reaction MoO(acac)2(OH)* + H* → MoO(acac)2* + H2O* on Mo(111), acac: acetylacetonate
functional: RPBE//rev-vdW-DF2
remark: close to its periodic image, so may depend on the cell's size; the barrier may be far too high, as the path may not begin at the reactant's lowest pose; only an estimate, as no saddle converged
ΔE‡ from the separately adsorbed reactants: 2.90 eV

Sn adatom on W(110)
functional: r2SCAN+rVV10
closest W separation at the energetically most favourable adsorption site: 2.75 Å
z_ad − z_top(clean) at the lowest-energy site: 2.20 Å
Bader charge at the most stable site: -0.05 e
magnitude of the Hirshfeld atomic spin population N↑ − N↓ of the adatom at the minimum-energy site: 0.00 μ_B

gas-phase dissociative electron attachment e⁻ + Co(vtms)(CO)2(NO) → Co(vtms)(CO)2 + NO⁻, vtms: vinyltrimethylsilane
functional: r2SCAN-D4//ωB97X-D3(BJ)
remark: not checked against measurements
thermochemical threshold at 0 K: 1.74 eV

reaction Co(iPr-amd)2* → Co(CH3CH(CH2)NC(CH3)NCH(CH3)CH3)(iPr-amd)* + H* on Co/Si-terminated CoSi(100) precovered with 10.2 H per nm², 1.56 nm² cell, iPr-amd: N,N'-diisopropylacetamidinate
functional: r2SCAN+rVV10//rev-vdW-DF2
remark: the same calculation in rev-vdW-DF2 missed its lab check on clean surfaces' barriers; the energy of spin polarization is rev-vdW-DF2's; the slab's lower magnetic state isn't used; may be bound too weakly, as this method favours another spin
apparent activation barrier, referenced to the gas-phase reactant: -1.10 eV

CHOH adsorbed on Ru(0001) precovered with 1.9 chd per nm², 1.59 nm² cell, chd: 1,3-cyclohexadiene
functional: rev-vdW-DF2
remark: an adsorbed state may be short-lived
smallest bond length between C of the adsorbate and Ru of the surface: 2.05 Å
smallest bond length between O of the adsorbate and Ru of the surface: 2.24 Å
length of the C–H bond in the adsorbed state: 1.10 Å
length of the C–O bond in the adsorbed state: 1.50 Å
length of the O–H bond in the adsorbed state: 0.98 Å

reaction in water in which H₂O₂ oxidizes the Si–H bond of Si(SiH₃)₃–H (a molecular model of silicon), stepwise oxidation mechanism, 4 additional explicit waters, etchant concentration 1 mol/L
functional: LC-ωPBE-D3(BJ)/SMD//B3LYP-D4
remark: this method missed its lab check; the change with temperature is unreliable
log₁₀(k_TST/s⁻¹) per bond (80 °C, [etchant] = 1 M): -13.1

a shorted capacitor of wurtzite Al0.67Sc0.33N (0001) on Pt(111) and under Ti(0001), 8 cation planes thick, ordered alloy with zigzag chains of the rarer cation, fcc Pt and hcp Ti strained to fit the film, single domain, polarized toward the top interface
functional: r2SCAN+rVV10
remark: not checked against measurements; an electrode reconstructed; an interface reacted
normal component of the zero-field polarization for the geometry of the film's central layers, measured from the centrosymmetric layered hexagonal structure: 100.2 μC cm⁻²
electric displacement D at the film center: 98.4 μC cm⁻²
relative change in out-of-plane lattice spacing from bulk to film center at the same in-plane lattice: -0.8 %

p(2×2)-O/Ir(111) (0.25 ML, fcc hollow), Cl atom (bonded to W; Cl-W 2.26 Å) of intact adsorbed WOCl4, coverage 0.98 × 10¹⁴ cm⁻²
functional: r2SCAN ΔSCF on r2SCAN+rVV10 geometries
remark: its lab check passed, but had no case like this; partly dissociated, with a bond stretched by over 18%; at best metastable, as a reacted form is lower; a bond of the surface opens
Cl 2p3/2 BE (vs. E_F, one-point calibration to experiment): 198.16 eV

Hf₀.₅Zr₀.₅O₂ in the antipolar Pbca structure, dual-substituted on the cation sublattice with 6.25% Si and 6.25% Ce, zero pressure, one Hf₁₄Zr₁₄Si₂Ce₂O₆₄ SQS
functional: DFT (r2SCAN)
remark: not checked against measurements
shortest edge length of the pseudo-cubic unit cell: 5.047 Å
intermediate pseudocubic lattice constant: 5.108 Å
longest pseudocubic lattice parameter: 5.251 Å

monoclinic HfO2 (space group P21/c), interstitial Fe, in its lowest form at each charge
functional: hybrid DFT (HSE06)
remark: the supercell may bias an open shell's anisotropy; not checked against measurements
biaxial strain coefficient of the formation energy ((001) plane, tensile strain positive) in charge state +3, Fermi energy at the valence-band maximum: -126 meV/%
formation energy change per unit tensile strain under [100] uniaxial stress, q = +3, E_F at the valence band maximum: 1 meV/%

attack of H₂O₂ on the Si-N bond of the silicon nitride model cluster Si(NHSiH₃)₂(OH)-NHSiH₃ in aqueous solution, cleaving it with the O-O bond of H₂O₂ preserved, 3 extra explicit H2O, [etchant] = 1 M, associative pathway
functional: ωB97M-V/SMD//B3LYP-D4
remark: this method missed its lab check
Gibbs energy change ΔG for forming the prereaction complex from the separated reactants at 25 °C: 23.1 kJ mol⁻¹
ΔG‡(TS1) vs. separated reactants (Si–O formation, 25 °C): 95.2 kJ mol⁻¹
free energy of the adduct intermediate relative to the isolated reactants at 25 °C: 40.4 kJ mol⁻¹
Gibbs free energy of TS2 (Si–N bond cleavage) relative to the separated reactants at 25 °C: 40.6 kJ mol⁻¹
ΔG_PC relative to isolated reactants (T = 25 °C): 5.1 kJ mol⁻¹

Ga₂O₃ with an amorphous structure, O atom (bonded to 3 Ga at 1.82 to 1.95 Å) (the higher in coupling of 2 such), non-defective cell, melt-quench realization 8
functional: r2SCAN with semicore states
remark: such values missed their lab check; a learned potential made the glass
¹⁷O quadrupolar coupling constant C_Q: 5.58 MHz